{"formula": "HfTaTi2Si4", "sg": "Pmmm, No. 47", "xc": "PET-MAD-S 1.6 (machine-learned potential)", "atomic volume [Å^3/atom]": 15.5}
{"formula": "MgGa2GeN4", "sg": "I-4, No. 82", "case": "(001) in-plane biaxial strain of +1.5%", "xc": "GLLB-SC", "computed bandgap [eV]": 3.35}
{"formula": "MgCd3Zn2S6", "sg": "P3m1, No. 156", "case": "uniaxial strain ∥ [1-100]: -0.75%", "xc": "PBE", "average transverse strain [%]": 0.230}
{"formula": "TaWO4", "sg": "Cmmm, No. 65", "xc": "PBE", "atomic volume [Å^3/atom]": 11.7}
{"formula": "La2FeCoSi2", "sg": "P-4m2, No. 115", "case": "ε_biax = -1.5% in the (100) plane, all other strains zero", "xc": "LDA", "computed bandgap [eV]": 0.00}
{"formula": "ordered WS1.5Se0.5", "sg": "P-3m1, No. 164", "case": "ε_biax = +2.4% in the (0001) plane, all other strains zero", "xc": "PBE0@PBE", "computed bandgap [eV]": 1.79}
{"formula": "CaPbSn2O6", "sg": "Pmm2", "case": "at 2.5 GPa", "xc": "r2SCAN", "computed min. direct gap [eV]": 2.719}
{"formula": "tetragonal SiS2", "sg": "I-42d, No. 122", "case": "(001) in-plane biaxial strain of +0.75%", "xc": "LDA", "static k value": 8.1}
{"formula": "Mg2ZnN2", "sg": "I4/mmm", "xc": "PET-MAD-S 1.6 (machine-learned potential)", "enthalpy of formation [eV atom⁻¹]": -0.66}
{"formula": "CdMgSSe", "sg": "P3m1", "xc": "PET-MAD-S 1.6 (machine-learned potential)", "atomic volume [Å^3/atom]": 25.7}
{"formula": "CoAg2Cu", "sg": "P-6m2, No. 187", "xc": "PET-OMat-S (machine-learned potential)", "remark": "without LO-TO splitting", "highest Γ-point phonon frequency [cm^-1]": 211}
{"formula": "WReS4", "sg": "P-6m2, No. 187", "xc": "rev-vdW-DF2", "atomic volume [Å^3/atom]": 17.8}